Computed values

ωB97X-D3(BJ) gives gaseous Pt(CO)3(PH3)⁺ (doublet, cation of: tricarbonyl(phosphine)platinum) a largest angle subtended at Pt by C and P of 148 degrees.